Calculated properties

formula, symmetry, case, functional, remark, engineering shear strain at the peak stress [%]
tantalum, No. 229, "under (001)[100] shear, all other stress components relaxed", DFT-r2SCAN, not checked against measurements, 21.9
Cu, Fm-3m, "in shear on (111) along [11-2], other stresses relaxed", DFT-PBEsol, not checked against measurements, 14
titanium, No. 194, "under (0001)[21̄1̄0] shear, all other stress components relaxed", DFT-r2SCAN, "not checked against measurements; in r2SCAN the structure is unstable, or nearly so, even before it's strained; sensitive to the electronic smearing; earlier instabilities weren't tested", 17.5
molybdenum, No. 229, "under (110)[001] shear, all other stress components relaxed", RPBE, not checked against measurements, 31.5
zirconium diboride, No. 191, "structure type AlB₂, shear plane (112̄2), shear direction [1̄1̄23], other σij = 0", DFT-PBEsol, not checked against measurements, 35
titanium nitride, No. 225, "under (001)[100] shear, all other stress components relaxed", DFT-PBEsol, not checked against measurements, 29.8
aluminum, No. 225, "under (111)[1̄1̄2] shear, all other stress components relaxed", RPBE, not checked against measurements; in r2SCAN an instability sets in before the peak, 22.4
rhodium, No. 225, "under (111)[112̄] shear, all other stress components relaxed", DFT-r2SCAN, not checked against measurements, 14
GaAs, F-43m, "in shear on (111) along [-1-12], other stresses relaxed", RPBE, not checked against measurements, 28
iridium, No. 225, "under (111)[112̄] shear, all other stress components relaxed", RPBE, not checked against measurements; in r2SCAN an instability sets in before the peak, 15
tantalum nitride, No. 225, "under (111)[112̄] shear, all other stress components relaxed", DFT-r2SCAN, "not checked against measurements; in r2SCAN the structure is unstable, or nearly so, even before it's strained; earlier instabilities weren't tested", 8.8
gallium nitride, No. 186, "WZ, (101̄0)[0001] shear loading, other σij = 0", DFT-r2SCAN, not checked against measurements; in r2SCAN an instability sets in before the peak; the crystal gives way abruptly, 36.8
SiC, F-43m, "in shear on (111) along [1-10], other stresses relaxed", RPBE, not checked against measurements, 35
nickel monosilicide, No. 62, "MnP-type, b < a < c, (010)[100] shear, all other stress components relaxed", RPBE, "not checked against measurements; not well converged with the k-mesh, so an early peak may not be real", 15.9
niobium nitride, No. 225, "under (110)[11̄0] shear, all other stress components relaxed", RPBE, "not checked against measurements; in r2SCAN the structure is unstable, or nearly so, even before it's strained; earlier instabilities weren't tested", 17.5
gallium oxide, No. 12, "monoclinic β-gallia structure with a > c > b and β = 104°, sheared along [010] on (100), all other stresses zero", RPBE, not checked against measurements; the functionals may not fail in the same way; in r2SCAN an instability sets in before the peak; the crystal gives way abruptly, 9.2
aluminum nitride, No. 186, "WZ, (112̄2)[1̄1̄23] shear loading, other σij = 0", RPBE, not checked against measurements, 24.5
gold, No. 225, "under (111)[112̄] shear, all other stress components relaxed", DFT-PBEsol, "not checked against measurements; so low a stress is rough, and there may be a later peak", 10.5
scandium trialuminide, No. 221, "L12 structure, in shear on (111) along [1-10], other stresses relaxed", RPBE, not checked against measurements, 20
hafnium nitride, No. 225, "under (001)[110] shear, all other stress components relaxed", DFT-r2SCAN, not checked against measurements, 28
MgO, Fm-3m, "in shear on (110) along [1-10], other stresses relaxed", RPBE, not checked against measurements; in r2SCAN an instability sets in before the peak, 24.5